Simulation summary

Ir1 Mg1 Ni1 [Cmcm]; DFT (PBEsol); E_form -0.27 eV atom⁻¹
V1 Zn4 Zr1 [P4/mmm], (110) face; DFT (r2SCAN); surface energy σ 1.35 J/m2
Cu4 N6 Se5 Zr6 [R-3m]; DFT (r2SCAN); G 60 GPa; tensile modulus 159 GPa
Ba2 Cl2 Cs1 P1 [P63/mmc]; r2SCAN+rVV10; bulk modulus K 26 GPa
Ta2AlSi2 [P4/mbm]; DFT (r2SCAN); bulk modulus K 198 GPa
Ca1 Hg1 O2 [R-3m]; hybrid DFT (HSE06); computed direct band gap 4.31 eV; computed E_gap with SO coupling 3.79 eV; crystallographic density Dx 6.48 g/cm^3; ΔE vs. competing phases -129 meV/atom
Ga2 Ge1 Te1 [P-4m2]; r2SCAN+rVV10; bulk modulus K 56 GPa
Ba3 Ir1 O6 [P21/c]; r2SCAN+rVV10; G 23 GPa; tensile modulus 64 GPa